Computed values

Crystal & Space group & Method & States at the Fermi level [per eV per atom] \\
\hline
ScTiNi2Sn2 & R3m, #160 & r2SCAN & 0.55 \\
AgNiCo4S8 & F-43m, #216 & r2SCAN & 0.35 \\
Nb4C2AsS & P-6m2 & r2SCAN & 0.37 \\
TaNbW14 & Cmmm & r2SCAN & 0.35 \\
L11 PdAg & R-3m, #166 & r2SCAN & 0.48 \\
NdPtIn & P-62m, #189 & r2SCAN & 0.82 \\
BaNi5Ge2 & Immm & r2SCAN & 0.63 \\
CuScTe2 & P2/m, #10 & r²SCAN+rVV10 & 0.011 \\
LaPtSi3 & I4mm, #107 & r2SCAN & 0.25 \\
Pr2Ni12P7 & P-6, #174 & r2SCAN & 0.44 \\
Ca2Ag4Zn3In & P-4m2 & r2SCAN & 0.43 \\
Y6GaAl2 & Immm, #71 & r2SCAN & 0.52 \\
GdCo2SiC & Cmcm, #63 & r2SCAN & 0.31 \\
CrNi9Al2 & P4/mmm, #123 & r2SCAN & 0.74 \\
YMg2Rh & Cmcm, #63 & r2SCAN & 0.57 \\
La8Ir5Pd & I-4, #82 & r2SCAN & 0.52 \\
Ni7Cu & Fm-3m, #225 & r2SCAN & 1.11 \\
Ta4FeNi & I422 & r2SCAN & 0.83 \\
Ca10Pt7Si3 & P63/mcm, #193 & r2SCAN & 0.19 \\
Y2CTe & P63/mmc, #194 & r2SCAN & 0.089 \\
Y2RuCu3Ga4 & P-4m2, #115 & r2SCAN & 0.38 \\
Y2CoGe3 & Cm, #8 & r2SCAN & 0.49 \\
BaMn3(BO3)4 & R32 & r²SCAN+U & 0.14 \\
Pd2Cu3Au3 & Immm, #71 & r2SCAN & 0.39 \\